Computed values

clean W(110) surface, MoCl5 adsorbed on a full inhibitor layer of FC6H4NH2 (bound by FC6H4NH2 → C6H5NF* + ½ H2; 2.7 per nm²), less one molecule per cell,, slab cell with a surface area of 1.48 nm² by r2SCAN+rVV10 → shortest adsorbate–surface Cl–W distance (Cl of the adsorbate, W of the surface) 2.46 Å, shortest adsorbate–surface Mo–W distance (Mo of the adsorbate, W of the surface) 2.58 Å, height of the precursor's Mo relative to the undisturbed layer's topmost non-H atom -0.9 Å, Bader net charge of the adsorbate -1.73 e
amorphous HfO2 with 6.7 OH per nm², carrying the product of O-H* + RuCpEt(CO)2 → O-RuEt(CO)2* + CpH, reaction RuEt(CO)2* + H2 → RuH(CO)2* + C2H6, 1.19 nm² cell, gas at 10 Pa by transition-state theory on HSE06-D3(BJ)//r2SCAN+rVV10 (remark: not checked against measurements; one patch of a glass that a learned potential made; the precursor's own reaction is doubtful) → log10 of the rate constant of the reverse reaction in s⁻¹ at 250 °C 2.5, log10 of the reaction probability at 250 °C -5.9
bare TiN(100), bis(N,N'-diisopropylacetamidinato)manganese adsorbed on a full inhibitor layer of aniline (bound by aniline → C6H6N* + ½ H2; 4.5 per nm²), less one molecule per cell,, 1.78 nm² cell by transition-state theory on rev-vdW-DF2//r2SCAN+rVV10 (remark: not checked against measurements; with estimated vibrations) → log10 of the rate constant for non-dissociative desorption in s⁻¹ at 150 °C 12.7
clean Ru(0001) surface, reaction Hf(NMe2)4 → Hf(NMe2)3* + NMe2* (Hf(NMe2)4 = tetrakis(dimethylamido)hafnium) at a full inhibitor layer of phenol (bound by phenol → C6H5O* + ½ H2; 2.5 per nm²), less one molecule per cell,, slab cell with a surface area of 1.57 nm² by r2SCAN+rVV10 (remark: the inhibitors move aside, over an unknown barrier) → d(Hf–N) of the reacting pair at the TS 3.15 Å, d(Hf–Ru) of the reacting pair at the TS 3.49 Å, d(N–Ru) of the reacting pair at the TS 2.65 Å
amorphous SiO2 with 4.1 OH per 100 Å² of surface, reaction O-[C3H9Si]* + AlH3(NMe3) → O-AlH2(NMe3)* + [C3H9Si]H (AlH3(NMe3) = trihydrido(trimethylamine)aluminium) at a full inhibitor layer of (dimethylamino)trimethylsilane (bound by SiMe3(NMe2) + H* → SiC3H9* + C2H7N; 2.8 per nm²), less one molecule per cell,, slab cell with a surface area of 1.45 nm² by HSE06-D3(BJ)//r2SCAN+rVV10 (remark: not checked against measurements; from a constrained structure, not a true saddle; one patch of a glass that a learned potential made; the slab has a lower form) → transition-state level, with the zero of energy at the separated reactants 0.38 eV, activation barrier from the adsorbed state 1.06 eV
a-Si3N4 with an areal density of 4.3 per nm² for NH2 and 4.3 per nm² for NH, reaction Ru(cymene)(chd) → Ru(cymene)* + chd (Ru(cymene)(chd) = (1,3-cyclohexadiene)(p-cymene)ruthenium), 1.16 nm² periodic slab, gas held at 10 Pa by transition-state theory on HSE06-D3(BJ)//r2SCAN+rVV10 (remark: r2SCAN+rVV10 missed its lab check on sticking probabilities; a lower path may exist; its edge-sharing tetrahedra may be unusually reactive; one patch of a glass that a learned potential made; the slab has a lower form) → common logarithm of the net per-site reaction rate in s⁻¹ at 150 °C, competition from other reactions ignored -25.5, common logarithm of the net per-site reaction rate in s⁻¹ at 250 °C, competition from other reactions ignored -21.0
clean Mo(110) surface, reaction Ru(tmm)(CO)3 → Ru(tmm)(CO)3* (between the inhibitors; Ru(tmm)(CO)3 = tricarbonyl(trimethylenemethane)ruthenium) at a full inhibitor layer of (dimethylamino)trimethylsilane (bound by SiMe3(NMe2) → SiC5H14N* + ½ H2; 2.0 per nm²), 1.54 nm² periodic slab, gas held at 10 Pa by transition-state theory on rev-vdW-DF2//r2SCAN+rVV10 (remark: not checked against measurements; from a constrained structure, not a true saddle; the inhibitors move aside, over an unknown barrier; the top may be a constrained point on the way into the layer; with estimated vibrations) → log10 of the rate constant of the reverse reaction in s⁻¹ at 250 °C -32.3, log10 of the reaction probability at 250 °C -9.7
clean Cu(111) surface, reaction Ru(tmm)(CO)3 → Ru(tmm)(CO)2* + CO* (Ru(tmm)(CO)3 = tricarbonyl(trimethylenemethane)ruthenium) at a full inhibitor layer of butanoic acid (bound by nPrCOOH → C4H7O2* + ½ H2; 6.1 per nm²), less one molecule per cell,, slab cell with a surface area of 1.48 nm² by rev-vdW-DF2//r2SCAN+rVV10 (remark: not checked against measurements; the inhibitors move aside, over an unknown barrier) → reaction energy to the adsorbed products, relative to the separated reactants 2.13 eV